- GeSiC (I-4m2), As at the Si position, 1 of 10 replaced: PBEsol density of states within about 0.4 eV of the Fermi level 0.143 states/eV per atom
- In6Ga2TeSe7, Cd substituting for In (site 3 of 6) in a sheet, 1 in 12: PBEsol net spin moment of the cell 1 μB, largest spin moment on one atom 0.100 μB
- SrThBr6 (Pmma), two-dimensional (2D) nanosheet, 1L: HISS electron affinity 3.58 eV
- Al2Te2ClI (P1): HSE06+D3 lattice constant a 4.089 Å, lattice constant b 6.707 Å, lattice constant c 8.238 Å, density 3.579 g/cm³, mean distance to the nearest neighbour 2.412 Å, mean distance from Cl to its nearest neighbour 2.102 Å
- Ti6C3N2 (110) (C2/m), 4.3 Å thick film: r2SCAN surface energy 2.97 J/m²
- HfV8Mo3 (P3m1): LDA calculated band gap 0.00 eV
- Sr4Sn2Bi5 (P2/m): r2SCAN shortest distance between two atoms 2.851 Å
- NaCl-type plutonium monosulfide: MACE-MPA-0 (machine-learned potential) longitudinal speed of sound in a polycrystal 3.787 km/s, transverse speed of sound in a polycrystal 2.232 km/s, elastic Debye temperature 262.9 K
- Na2Tl3Br5, thin (100)-oriented layer, ~13 Å thick, indexed on the ordered crystal's axes, outermost Tl replaced by Cs: PBEsol mean distance to the nearest neighbour 3.037 Å, height between the outermost atoms 12.03 Å, distance from a replaced site to the nearest atom of the rest of the film 3.365 Å
- Ga5AlP3As3 (P3m1), neutral H interstitial, 36-atom cell, chemical potentials of the pure elements: LDA (remark: doubtful: it includes the strain energy of another functional's geometry) formation energy 1.59 eV
- Y5Sc4In4 (101) (I4/m), 4.4 Å thick film: r2SCAN mean distance to the nearest neighbour 3.012 Å, distance between the film's outermost nuclei 4.044 Å, shortest distance between two atoms 2.950 Å
- BaIrNiCu (R3m), Ag at the Ir position, 1 of 8 replaced: MS-PBEl density of states within about 0.4 eV of the Fermi level 0.765 states/eV per atom
- Ag2Cu7 (C2/m): PBEsol density of states within about 0.2 eV of the Fermi level 0.284 states/eV per atom
- SiO2 (silica) (P6322), Ir at the Si position, 1 of 12 replaced: LAK calculated widest gap near the Fermi level 1.858 eV, calculated gap between filled and empty levels 1.325 eV; vs observed: undoped SiO2 (hexagonal, P3121): band gap = 8.9 eV (direct)
- Au4Ga3Sn3 (P3m1): SCAN+rVV10 density of states within about 0.4 eV of the Fermi level 0.324 states/eV per atom
- Ti2PtNi2 (100) (P4/mbm), 13.4 Å thick film: PBEsol work function 4.00 eV
- Ba2SrNBi (P2/m), Si substituting for Bi, 1 in 6: HSE06 (remark: doubtful) net spin moment of the cell 0.498 μB, largest spin moment on one atom 0.269 μB
- CdZn3Se4 (Cm), Al at the Zn position (site 1 of 3), 1 of 12 replaced: SevenNet-l3i5 (machine-learned potential) substitution energy -0.50 eV
- CaRh3O4 (Pm-3n), B substituting for O, 1 in 16: HSEsol density of states within about 0.4 eV of the Fermi level 0.405 states/eV per atom
- RuAl2 (I4/mmm), Na at the Ru position, 1 of 9 replaced: AM05 (remark: doubtful: it includes the strain energy of another functional's geometry) substitution energy 4.24 eV
- 2H delafossite YCuO2, Au at the Cu position, 1 of 8 replaced: HSE06 calculated widest gap near the Fermi level 3.813 eV, calculated gap between filled and empty levels 3.813 eV; vs observed: undoped YCuO2 (phase not stated): optical gap = 3.5 eV
- Cs2SnCl3Br (100) (I4mm), 8.2 Å thick film: HISS+SOC calculated smallest direct gap 3.057 eV
- epsilon-Ti2N (P42/mnm), W substituting for Ti, 1 in 16: r2SCAN substitution energy 1.62 eV
- BaMg2Ag4Zn (R-3m): r2SCAN lattice constant a 4.654 Å, lattice constant c 29.02 Å, density 6.248 g/cm³, mean distance to the nearest neighbour 2.802 Å, shortest distance between two atoms 2.567 Å
- LaZn3Al (100) (I4mm), 4.3 Å thick film: r2SCAN mean distance to the nearest neighbour 2.670 Å, distance between the film's outermost nuclei 2.376 Å, shortest distance between two atoms 2.546 Å
- Rb2PdF2Cl2 (Cmmm), neutral interstitial Cl, 28-atom cell, chemical potentials of the pure elements: r2SCAN formation energy 0.38 eV
- HfAuCu4 (F-43m), neutral Cu vacancy, 24-atom cell, from the pure elements: PBEsol formation energy 1.06 eV
- Hf3ZrC4 (110) (P4/mmm), 11.6 Å thick film: HSE06 calculated band gap 0.00 eV
- W5RuPt4 (P4/mmm): HSE06 density of states within about 0.2 eV of the Fermi level 0.479 states/eV per atom
- Mo3P (C2), S substituting for P, 1 in 8: PBEsol density of states within about 0.4 eV of the Fermi level 0.692 states/eV per atom
- TiFeCoGa (110) (F-43m), 6.1 Å thick film: MACE-MPA-0 (machine-learned potential) surface energy 2.11 J/m²
- Cd6S2SeTe3 (P3m1), neutral Te-on-Cd antisite (site 2 of 6), 36-atom supercell: HSE06 mean outward shift of the defect site's first shell of neighbours 0.185 Å, largest shift of a host atom 0.220 Å